{"compound": "bare monoclinic HfO2(-111)", "system": "N atom (bonded to 2 C and Zr, and to Hf of the surface; N-C 1.46 to 1.47 Å, N-Zr 2.30 Å, N-surface Hf 2.30 Å) of intact adsorbed ZrCp(NMe2)3, coverage 0.76 per nm²", "method": "HSE06 ΔSCF on r2SCAN+rVV10 geometries", "remark": "not checked against measurements", "N 1s core-level binding-energy shift relative to N bonded to 2 C and Zr in gaseous ZrCp(NMe2)3, averaged over 3 such atoms [eV]": 0.16}
{"compound": "OH-terminated amorphous InGaZnO4 (6.9 OH nm⁻²)", "system": "N atom (in C11H24N3Zr; bonded to H, 2 C and Zr; donating an H bond to O) of reacted ZrCp(NMe2)3 (turned into C11H24N3Zr (with H from the slab, on Ga and O)), adsorbed at a surface density of 0.86 × 10¹⁴ per cm²", "method": "r2SCAN ΔSCF on r2SCAN+rVV10 geometries", "remark": "not checked against measurements; one small patch, and a learned potential made the glass; the surface is metastable, as it has a lower form; other products may be lower", "N 1s core-level binding-energy shift relative to N bonded to 2 C and Zr in gaseous ZrCp(NMe2)3, averaged over 3 such atoms [eV]": 1.81, "initial-state part of the N 1s shift (relative to N bonded to 2 C and Zr in gaseous ZrCp(NMe2)3, a mean over 3 such atoms) [eV]": 2.30, "final-state (screening) part of the N 1s shift (relative to N bonded to 2 C and Zr in gaseous ZrCp(NMe2)3, a mean over 3 such atoms) [eV]": -0.49}